Calculated properties

| Compound | Space group | Method | Highest polar longitudinal frequency [cm-1] |
|---|---|---|---|
| luzonite Ga3AlAs4 | P-43m | r²SCAN | 370 |
| Ca3Zr2SnN6 | C2/m | r²SCAN | 616 |
| Sr4MgSi2N6 | Fddd | r²SCAN | 927 |
| Ca2NCl | R-3m | r²SCAN | 519 |
| vanadium molybdenum sulfide VMo2S4 | No. 12 | r2SCAN+U and HSE06 | 386 |
| CsSiB3O7 | No. 33 | r²SCAN | 1548 |
| Au(BF4)F | No. 85 | r2SCAN and HSE06 | 1129 |
| rubidium gallium hydride RbGaH2 | No. 62 | r²SCAN | 1598 |
| LuBi2O4Br | No. 123 | r²SCAN | 548 |
| cesium potassium nickel fluoride Cs2KNiF6 | No. 139 | r2SCAN+U and HSE06 | 642 |
| InB5O8(OH)2 | No. 5 | r²SCAN | 2245 |
| beryllium sulfide BeS | No. 186 | r²SCAN | 673 |
| MgAs2 | I4122 | r²SCAN | 317 |
| magnesium cadmium zinc telluride MgCdZn2Te4 | No. 121 | r2SCAN and r2SCAN+rVV10 | 286 |
| CsTi(C2O4)2·5H2O | No. 11 | r2SCAN+U+rVV10 and HSE06 | 3642 |
| rubidium cobalt fluoride Rb2CoF4 | No. 139 | r2SCAN+U and HSE06 | 448 |
| SrGaSbO | No. 186 | r²SCAN | 619 |
| Sr2Cu(OH)6 | No. 14 | r2SCAN and HSE06 | 3697 |
| rubidium silver sulfide RbAg3S2 | No. 12 | r²SCAN | 270 |
| K2CoCr4O14·2H2O | No. 2 | r2SCAN+U and HSE06 | 3579 |
| magnesium zinc selenide Mg4ZnSe5 | No. 160 | r2SCAN and r2SCAN+rVV10 | 348 |
| lithium aluminum molybdenum oxide LiAlMo2O8 | No. 2 | r²SCAN | 1031 |
| BiMg2SbO6 | No. 146 | r²SCAN | 685 |
| Cu3POSe3 | No. 8 | r²SCAN | 1019 |